First-principles data

crystal & space group & method & remark & mixing energy relative to Li$_{2}$ReCl$_{6}$ and Li$_{2}$ReBr$_{6}$ in the R$\bar{3}$ structure [meV atom⁻¹] \\
\hline
Li$_{2}$ReBr$_{2}$Cl$_{4}$ & P$\bar{1}$ & HSE & not the ground state; doubtful: it includes the strain energy of another functional's geometry & 1.065 \\